DFT results

amorphous SiO2 with a surface concentration of 1.4 free –OH sites/nm², etch step (*O)Si(OH)3 + H2O(g) → *OH + Si(OH)4(g) (H2O breaking the last Si-O back bond; once the site has reacted with 2 H2O), Si site with initial Si-O bond lengths of 1.62, 1.63, 1.63 and 1.64 Å, cleavage of the 1.64 Å bond, 1.45 nm² surface cell
functional: rev-vdW-DF2//r²SCAN+rVV10
remark: not checked against measurements; one patch of a glass that a learned potential made; one site of one small amorphous model; the surface is metastable, as it has a lower form
pre-reaction adsorption energy (negative = favorable): -1.16 eV
ΔE (separated reactants → separated products): 0.80 eV
reaction energy from separated reactants to separated products at the most favorable site found: 0.72 eV
reaction energy before product desorption (relative to isolated reactants): -0.32 eV
E_des of the gaseous product: 1.12 eV